DFT results

InP (F-43m) with Sb replacing 3.12% of the P atoms (6.1×10²⁰ cm⁻³), neutral dopants in a periodic supercell, lattice constants fixed at the undoped r2SCAN+rVV10 values, without SOC / r²SCAN (remark: the same calculation in HSE06 missed its lab check) / theoretical doped-minus-undoped band gap difference using the host-like band edges: -0.035 eV
MgZnO2 (Pmc21) with Zr on 6.25% of the Mg sites (1.3×10²¹ cm⁻³), ordered alloy, periodic array of neutral dopants, at the undoped r2SCAN lattice, no spin-orbit coupling / TASK on r²SCAN geometries (remark: the same calculation in HSE06 missed its lab check) / theoretical doped-minus-undoped band gap difference using the host-like band edges: -0.177 eV